With HSE06, we obtain for the S_O-Y_Hf associate in monoclinic hafnium(IV) oxide (charge 0, spin 1/2, on the O site with 3 Hf at a mean 2.08 Å, about C1 symmetry, nucleus: O with 3 Hf at 2.08 to 2.15 Å, 2.56 Å from the atom with the most spin) (remark: this charge is never the stable one) a ¹⁷O A-tensor eigenvalue of smallest magnitude of -2.44 MHz, a ¹⁷O HFC principal value Aii (second largest in magnitude) of -2.67 MHz, a largest-magnitude principal value of the ¹⁷O hyperfine tensor of -19.0 MHz and a core correction A1c to the ¹⁷O Fermi-contact hyperfine coupling of 4.31 MHz.
Calculations on C on O's site next to S on O's site in beta-Ga2O3 in C2/m (charge +1, spin 1/2, on the O site with 3 Ga at a mean 1.91 Å and the O site with 3 Ga at a mean 1.91 Å, about C1 symmetry, nucleus: Ga with 5 O at 1.92 to 2.02 Å, 2.64 Å from the atom with the most spin) with DD-PBE0 on HSE06 geometries (remark: this charge is never the stable one) yield a CQ(⁶⁹Ga) of 33.0 MHz and a spin density integrated over the atom's Voronoi cell of 0.028 electrons.
With r2SCAN with HSE06 band edges, we obtain for Ba on Ta's site in Ta3N5 in Cmcm (on the 4c site with 6 N neighbours at a mean 2.08 Å) a trap level Et − Ev (-1/+1) of 1.15 eV, a trap depth Ec − Et (-1/+1) of 1.12 eV, a trap level Et − Ev (-3/-1) of 1.17 eV and a trap depth Ec − Et (-3/-1) of 1.10 eV.
With RPBE//r2SCAN+rVV10, we obtain for the ligand transfer F* + CH3COOH → CH3COO* + HF, which hands CH3COO to a top Hf atom (originally bonded to 6 F) on (100) HfF4 (surface unit cell of 1.52 nm²) (remark: not checked against measurements; the product has a lower form) a net reaction energy including product desorption, relative to the separated reactants of 0.53 eV and an E_des(product) of 0.21 eV.
With LAK on r2SCAN geometries, we obtain for rutile GeO2 (P42/mnm) containing 1.5×10²¹ cm⁻³ substitutional Ta on Ge sites (4.17% site fraction) (without spin-orbit coupling, periodic arrangement of neutral dopant atoms, undoped bulk r2SCAN cell dimensions) (remark: not checked against measurements) a mean energy of the lowest majority-spin Ta d level in the conduction band above the valence band edge of 3.10 eV, a minimum energy of the lowest spin-majority Ta d level in the CB, measured from the valence band maximum of 3.07 eV, a maximum energy of the lowest majority-spin Ta d-like conduction-band resonance above E_VBM of 3.11 eV, an occupancy of the lowest majority-spin Ta d level in the conduction band of 97 % and a share on Ta of the lowest majority-spin Ta d level in the conduction band of 77 %.
With HISS, we obtain for the H interstitial near the Al2O3/4H-SiC(0001) interface (0.2 Å into a-Al2O3 from interface 2 (C-face 4H-SiC(000-1)/Al2O3), coordinated by 1 C in charge state +1, by 1 C in charge state -1) (remark: one site in one model; includes a wider rearrangement of the stack; not converged with the cell's size; the same calculation in HSE06 missed its lab check) an ε(+1/-1) − E_VBM, 4H-SiC of 0.95 eV.
Calculations on the gas-phase abstraction SiH(N(CH3)2)3 + CH3 → SiH(N(CH2)(CH3))(N(CH3)2)2 + CH4 with r2SCAN-D4//ωB97X-D3(BJ) (remark: the same calculation in ωB97M-V missed its lab check on activation energies) yield a 298 K activation enthalpy for the doublet channel measured from the separated-reactant asymptote of 15.1 kJ/mol.
With r2SCAN, we obtain for a Ga atom (neighbours O at 1.86, 1.89, 1.97 and 2.16 Å; H at 1.65 Å; nearest metal In at 2.90 Å; 1.65 Å from the defect) at an O vacancy holding two H (charge 0; as two H on metals; the missing O was bonded to 2 In and 2 Ga; nearest metals Ga at 2.2 Å, Ga at 2.2 Å, In at 2.3 Å, In at 2.8 Å and In at 3.4 Å) in amorphous In-Ga oxide (In:Ga = 1:1) (remark: such values missed their lab check; a learned potential made the glass) a ⁷¹Ga NMR quadrupolar coupling parameter C_Q of -23.1 MHz and a quadrupolar asymmetry parameter ηQ of 0.72.
Calculations on an F atom (bonded to 2 Al of the surface; one of 2 alike) of the adsorbed product of the step WF5* → WF4* + F* (earlier: WF6 dissociates at its bond to F) on clean Al(111) (surface concentration Γ = 0.91 nm⁻²) with RPBE ΔSCF on r2SCAN+rVV10 geometries (remark: not checked against measurements; not fully relaxed in its magnetic state; may be in another magnetic state; the product may have lower forms) yield a F 1s BE shift (after adding the work function of the surface without adsorbates, reference: F attached to W in WF6 vapor) of -3.36 eV.
With r2SCAN, we obtain for C_Si at the coincidence interface of tetragonal WSi2(110) with 3C-SiC(111) terminated by Si (Γ = 1/0.71 atoms/nm², 4:9 interface supercell, twisted by 0.2°, SiC lattice strained -1.7% and -2.5%) (remark: this method missed its lab check; an idealized interface, with no sites tried inside the SiC; a lower, rearranged form isn't counted; includes a transfer of charge that parted faces wouldn't have) a Rice-Wang strengthening energy per solute atom (positive = strengthening, negative = embrittling), solute remaining on the SiC surface of -0.55 eV and a change in interfacial work of separation ΔW_sep per area, solute on the SiC side after fracture of -0.12 J/m^2.
Calculations on the reaction CoH(PF3)4* → CoH(PF3)3* + PF3* on Co/Si-terminated CoSi(100) precovered with 2.6 N(CH3)2 per nm² (1.56 nm² cell) with RPBE//rev-vdW-DF2 (remark: only an estimate, as no saddle converged) yield a transition-state level on the energy profile, with the gas-phase reactant as zero of 3.02 eV.
Calculations on the Y_Al defect in aluminium nitride (AlN) (charge +1, spin 1/2, about Cs symmetry, nucleus: Al with 4 N at 1.85 to 1.91 Å, 1.91 Å from the atom with the most spin, mean of 2 alike) with HSE06 (remark: the isotropic part lacks core polarization) yield a smallest-magnitude principal value of the ²⁷Al hyperfine tensor of -25.0 MHz, an intermediate-magnitude principal value of the ²⁷Al hyperfine tensor of -27.0 MHz and a largest-magnitude principal value of the ²⁷Al hyperfine tensor of -27.5 MHz.